First-principles data

amorphous In-Ga-Zn oxide (In:Ga:Zn = 1:1:4), O vacancy holding one H (charge 0; as H on metal; the missing O was bonded to 1 Ga and 2 Zn; nearest metals Zn at 1.7 Å, Ga at 1.8 Å, Zn at 2.1 Å, Zn at 3.1 Å and Zn at 3.2 Å) by r²SCAN (remark: not checked against measurements; a learned potential made the glass; it may ionize in a larger cell; this form is never the stable one in HSE06) => standard deviation of the full EPR spectrum due to In, Ga and H hyperfine splittings 109.3 mT, overall ESR hyperfine broadening from In, Ga and H nuclei (standard deviation σ, single dominant nucleus excluded) 17.2 mT, spin delocalization (participation ratio, fraction of the ~160-atom cell) 0.036
fluorinated monoclinic HfO2(-111) surface at a F coverage of 18.3 nm⁻², reaction Hf* + 4 F* + THF(g) → Hf vacancy + HfF4(THF)(g) at a top Hf atom (originally bonded to 6 F; already out on the surface, 6.3 Å from its lattice site), in a rebuilt form of the surface, 1.31 nm² cell by ωB97M-V//r2SCAN+rVV10 (remark: not checked against measurements; the surface has many rebuilt forms, and lower ones may exist; the surface is metastable, as it has a lower form) => overall energy of reaction per atom etched 1.50 eV
the gas-phase dissociative ionization e⁻ + Ni(CO)3(NCMe) → Ni(CO)2(NCMe)⁺ (rearranged) + CO + 2 e⁻, NCMe: acetonitrile by ωB97M-V//ωB97X-D3(BJ) (remark: not checked against measurements; far from the other functionals; the double hybrid and the other functionals disagree) => minimum energy thermochemically required for the reaction at 0 K 7.07 eV
cubic Ta [Im-3m], substitutional iron dopant by PBEsol on r2SCAN geometries (remark: not checked against measurements) => heat of solution of Fe from bulk iron 0.06 eV
α-cristobalite SiO2 cut along the (101) plane and hydroxylated to 4.9 Q³ Si–OH groups per nm², etch step (*O)SiF(CH3)2 + HF(g) + H2O(g) → *OH + H2O(g) + SiF2(CH3)2(g) (HF breaking the last Si-O back bond, with H2O as the proton's relay), 1.63 nm² cell by r2SCAN+rVV10 (remark: this method missed its lab check on barriers) => E_a (from the adsorbed state) 0.82 eV, E(TS) − E(separated reactants) -0.59 eV, backward activation energy E_a,b (adsorbed products as reference) 0.72 eV, effective activation energy E_a,eff (largest rise from any state to any subsequent state, desorption included) 1.35 eV
protolytic elimination of HI from SiH2INH2 + NH3 to form SiH2(NH2)2 in the gas phase by ωB97M-V//ωB97X-D3(BJ) (remark: this method missed its lab check on activation energies; a lower saddle may exist) => enthalpy of the singlet transition state for step 1 of 2 relative to the separated reactants at 298 K 33.4 kJ/mol
monoclinic ZrO2, technetium atom occupying a zirconium lattice site, charge 0, spin 3/2, about C1 symmetry, nucleus: Zr with 7 O at 2.06 to 2.29 Å, 3.36 Å from the atom with the most spin by DD-PBE0 on HSE06 geometries (remark: hardly checked against measurements for such a metal; the isotropic part is numerically unsure by about 3 MHz; the isotropic part lacks core polarization) => ⁹¹Zr Fermi contact term A_iso -4.75 MHz
bare Si(111)-(2×2) with adatoms and rest atoms, etch step SF6(g) → 2 F (each on 1 Si) + SF4 (near the surface, with no covalent bond to it), with the surface's Si-Si parted (SF6 breaking its S-F bond), 1.54 nm² cell by transition-state theory on HSE06-D3(BJ)//r2SCAN+rVV10 (remark: not checked against measurements) => log10 r (r in s⁻¹ per free site) from the gas phase at 1 Torr, 25 °C -8.1, log10 r (r in s⁻¹ per free site) from the gas phase at 1 Torr, 250 °C -3.0, log10 r (r in s⁻¹ per free site) from the gas phase at 1 Torr, 600 °C 0.0, log10 k_ads→TS (s⁻¹) at 25 °C, adsorbed state as reactant -1.8, log10 k_ads→TS (s⁻¹) at 250 °C, adsorbed state as reactant 4.8, log10 k_ads→TS (s⁻¹) at 600 °C, adsorbed state as reactant 8.4
reaction TiCpCl3* → Ti(cyclo[CCHCHCHCH])Cl3* + H* on Al-terminated Al3Ti(110) precovered with 7.1 CH3 per nm², 1.4 nm² cell by harmonic transition-state theory on RPBE//rev-vdW-DF2 (remark: the layer has a lower arrangement that the search missed; the search may have missed a lower arrangement of the layer; the layer is metastable; may be too fast, as any rise to the separated fragments isn't counted) => base-10 logarithm of the reaction probability per incident gas molecule at 300 °C, if not blocked by the layer -39.4
polar orthorhombic (Pca21) HfO2 with La on 6.25% of the cation sites and H on 3.12% of the anion sites, stress-free, one quasi-random Hf30La2O62H2 cell by r²SCAN (remark: not checked against measurements) => Hill bulk modulus, B_H 205 GPa, modulus of rigidity (Hill average) 108 GPa
perovskite polymorph of PbTiO3, (110) film at -2% biaxial strain, space group Pm by r2SCAN+rVV10 (remark: not checked against measurements) => energy cost of straining the stress-free cell 26.6 meV per formula unit, average biaxial stress (+ tensile, − compressive) -2.7 GPa
(111) face of bare aluminum, ordered monolayer of the thiol C6HF5S (R-SH → RS* + ½ H2, R = pentafluorophenyl) by optB88-vdW on rev-vdW-DF2 geometries (remark: this kind of calculation missed its lab check) => coverage Γ of lowest E per molecule (tested at 2.9, 3.63 and 4.15) 2.90 molecules/nm²
bixbyite In2O3, tellurium atom occupying an oxygen lattice site, net spin 0 μB at charge +2 and 1 μB at charge +1 by DD-r2SCAN (remark: one charge is never the lowest (negative U); the host also self-traps holes; from an extrapolated curve; such barriers missed their lab check, and real ones can be far lower) => nonradiative hole capture barrier in the Marcus approximation, charge state +1 before capture 0.47 eV
chlorine substituting for oxygen in amorphous indium gallium oxide with In:Ga = 1:5, mean over sites by HISS (remark: a learned potential made the glass; not checked against measurements; some of its traps are shallow in r2SCAN, and may ionise in a larger cell) => (+/-) thermodynamic transition level below the conduction band edge -0.24 eV
MgO [Fm-3m], S on O's site, charge +1, spin 1/2, about D2h symmetry, nucleus: Mg with 6 O at 2.10 to 2.11 Å, 3.63 Å from the atom with the most spin, mean of 4 alike by DD-PBE0 on HSE06 geometries => ²⁵Mg quadrupolar coupling constant C_Q -0.39 MHz, spin-up minus spin-down electron count in the atom's Voronoi cell -0.002 electrons
alpha-Al2O3 [R-3c], hafnium atom occupying an aluminum lattice site next to a calcium atom occupying an aluminum lattice site, charge 0, atom: Hf with 6 O at 2.01 to 2.06 Å, part of the defect by PBEsol ΔSCF on r2SCAN geometries (remark: such values missed their lab check, which had only other elements; the frozen core may make Hf's shifts 10 to 20% too large) => Hf 4f XPS chemical shift vs. Hf on the Al site (q = +1) -0.68 eV
clean (0001) surface of cobalt, O atom (bonded to C, and to 2 Co of the surface) of intact adsorbed tricarbonyl(1,3-cyclohexadiene)ruthenium, coverage 1.19 per nm² by PBEsol ΔSCF on r2SCAN+rVV10 geometries (remark: not checked against measurements) => core-level O 1s binding-energy shift (relative to O bonded to C in gaseous Ru(chd)(CO)3, after adding the adsorbate-free surface's work function) -2.47 eV
the aqueous cleavage of the P-O bond of PO(OH)2-OPO(OH)2 (a cluster model of phosphosilicate glass) by HF, 3 further explicit waters, etchant at 1 mol/L, an alternative to the lowest path found, associative path by ωB97M-V/SMD//B3LYP-D4 (remark: this method missed its lab check; rough, as a constrained structure stands in for a saddle) => Gibbs free energy barrier at 25 °C (largest rise from the reactants or any preceding minimum) 88.9 kJ/mol
substitutional P (for Al) at the Al3Sc/wurtzite-AlN (111)/(000-1) coincidence interface, AlN N-terminated, one solute atom per 1.16 nm², matched at 4:13 surface cells, rotated by 13.9°, AlN strained by 3.2% and 3.2% by RPBE (remark: not checked against measurements; an idealized interface, with no sites tried inside the AlN) => E_seg at the most stable segregation site, relative to a substitutional site in bulk Al3Sc (negative if bound) -0.90 eV
zinc blende InP [F-43m], cadmium atom occupying an indium lattice site, in its lowest form at each charge by r²SCAN => isotropic elastic dipole in charge state -1 with the Fermi level at the VBM (positive for lattice expansion) -0.4 eV
aqueous cleavage of the Si-O bond of Si(NH2)3-OSiH3 (a cluster model of silicon oxynitride) by HO2⁻ (keeping its O-O bond), 3 further explicit waters, etchant at 1 mol/L, associative path by B3LYP-D4/C-PCM (remark: this method missed its lab check; probably overstates the barrier, as another protonated group would leave first) => Gibbs free energy increase at 25 °C between the two points that define the ωB97M-V barrier 81.1 kJ/mol
clean cubic TaN(100) in a distorted geometry, C atom (bonded to 3 H and C) of intact adsorbed BuSH, coverage 0.65 per nm² by r2SCAN+rVV10 (remark: the thin slab distorts; the surface is metastable, as it has a lower form) => distance from C to its nearest bonded H neighbour 1.09 angstrom, distance from C to its farthest bonded H neighbor 1.10 angstrom, C–C bond length 1.52 angstrom, z coordinate relative to the highest non-hydrogen atom of the slab without adsorbate 3.1 angstrom
CH2N/Mo3Si(110) (Si-terminated, Si precoverage 17.7 nm⁻²), 1.35 nm² cell by rev-vdW-DF2 (remark: the surface itself rearranges; the layer rearranges into a higher form than its reference, and a lower one may exist; the search may have missed a lower arrangement of the layer) => d_min(C–Si), adsorbate C to surface Si 1.94 angstrom, d_min(N–Si), adsorbate N to surface Si 1.75 angstrom, carbon–hydrogen bond length in the adsorbate 1.10 angstrom, carbon–nitrogen bond length in the adsorbate 1.47 angstrom
amorphous HfO2/amorphous InGaZnO4 heterostructure, Ga atom (bonded to 4 O at 1.93 to 2.12 Å; 1.5 Å from the defect's centre; 1.8 Å into the amorphous InGaZnO4 from the interface) at an O vacancy (charge 0; 0.9 Å into the amorphous InGaZnO4 from the interface) in a stack by PBEsol ΔSCF on HSE06 geometries (remark: atoms' shifts narrowly missed their lab check; one small model of the interface) => Ga 2p core-level shift (CLS) referenced to the same atom in the defect-free cell -0.34 eV, initial-state contribution to the Ga 2p core-level shift relative to the same atom without the defect 0.45 eV, core-hole screening contribution to the Ga 2p shift with respect to the same atom in the absence of the defect -0.79 eV